First-principles data

NbCoSn half-Heusler / r²SCAN / E_f: -0.30 eV per atom